Calculated properties

amorphous In-Ga-Zn oxide (In:Ga:Zn = 5:1:3), O atom (of those within 4 Å) whose 1s level changes most at an O vacancy holding one H (charge -1; with two electrons trapped on metals); LAK ΔSCF on r2SCAN geometries (remark: not checked against measurements; a learned potential made the glass; without the cell's charged background, about 0.2 eV higher per unit of positive charge; most sites may ionize in a larger cell; most sites are probably less stable than at charge +1); site-averaged O 1s CLS (18 sites, site BE minus mean O BE in the defect-free film) -0.55 eV; O 1s core-level binding energy shift relative to the O average in the defect-free film (minimum over 18 sites) -1.54 eV; O 1s core-level binding energy shift relative to the O average in the defect-free film (maximum over 18 sites) 0.25 eV; ΔEB(O 1s) averaged over the 4 sites with a first coordination shell of 2 In and 2 Zn, measured from the mean O value in the film without defects -0.31 eV; avg. ΔBE(O 1s) (3 sites bonded to 1 In + 1 Ga + 1 Zn, vs. mean O BE of the defect-free film) -0.56 eV
amorphous HfO2 with 6.7 F per nm², F atom (in ClF; bonded to Cl, and to Hf of the surface) of reacted ClF3 (split into ClF2 (on Hf) and F (on Hf)), coverage 0.84 per nm²; r2SCAN+rVV10 (remark: one small patch, and a learned potential made the glass; the surface is metastable, as it has a lower form; other products may be lower); d_F-Cl 1.73 Å; bond length between adsorbate F and surface Hf 2.54 Å; height above the topmost non-hydrogen atom of the adsorbate-free surface -1.6 Å
O diffusion along the Σ5 (210)[001] symmetric tilt grain boundary in fcc Ag; PBEsol (remark: the same calculation in r2SCAN missed its lab check); segregation energy relative to the most stable site in bulk Ag (negative = favourable) -0.80 eV
amorphous In-Ga-Zn-O (In:Ga:Zn = 2:1:3), O atom (neighbours Zn at 1.94 Å (which has 4 O), Zn at 2.00 Å (5 O), Zn at 2.04 Å (4 O), Zn at 2.17 Å (5 O)), non-defective cell, melt-quench realization 7, spectrum broadened by 1 eV, photon energies calibrated using the experimental ZnO peak; r2SCAN with half a core hole (remark: such values missed their lab check; a learned potential made the glass); E_onset (O K-edge, σ = 0.25 Mb) 531.74 eV; center of mass of the O K-edge XAS spectrum between 528 and 548 eV 538.54 eV; O K-edge XAS peak position (1st of 4 peaks) 535.6 eV; energy of the 2nd of 4 maxima in the oxygen K-edge X-ray absorption spectrum 540.8 eV; E_peak (O K-edge absorption, peak 3 of 4) 543.9 eV; location of the 4th of 4 maxima in the O K-edge absorption cross-section 546.0 eV
gas-phase dissociative electron attachment e⁻ + MgCp2(NH3) → MgCp(NH3)⁻ (as loosely held pieces) + Cp; r2SCAN-D4//ωB97X-D3(BJ) (remark: not checked against measurements); 0 K thermochemical threshold energy 2.69 eV
amorphous In-Ga-Zn-O (In:Ga:Zn = 3:2:1), O atom (bonded to 2 In and 2 Ga; 2.52 Å from the defect) at an O vacancy holding one H (charge +1; as H on metal; the missing O was bonded to 1 In, 1 Ga and 1 Zn; nearest metals Ga at 1.7 Å, In at 2.0 Å, Zn at 3.2 Å, Ga at 3.2 Å and In at 3.7 Å); LAK on r2SCAN geometries (remark: such values missed their lab check; a learned potential made the glass; includes a lasting rearrangement of the glass; the sign means little, as η is near 1); NQCC C_Q for ¹⁷O 2.40 MHz
(0001) surface of fluorinated α-Al2O3, 15.3 F atoms/nm², ligand transfer F* + SiH2Cl2 → Cl* + SiH2FCl, which hands Cl to a top Al atom (originally bonded to 3 O and 3 F), surface unit cell of 1.37 nm²; HSE06-D3(BJ)//r2SCAN+rVV10 (remark: not checked against measurements; a surface atom is also pulled from its site); reaction energy from the separated reactants to the adsorbed products, before desorption 1.75 eV
α-cristobalite SiO2(101) with 4.9 single silanols per nm², reaction O-WF5* + MeOH → O-WF4(OMe)* + HF (co-reactant's ligand exchange; following O-H* + WF6 → O-WF5* + HF; the grafted W is bonded to one O of the surface), 1.63 nm² cell; HSE06-D3(BJ)//r2SCAN+rVV10 (remark: not checked against measurements); energy change on reactant adsorption (adsorbed minus separated) -0.84 eV; energy of the separated products relative to the separated reactants -0.28 eV; reaction energy from isolated reactants to adsorbed products (before desorption) -0.66 eV; ΔE_des (gaseous product) 0.38 eV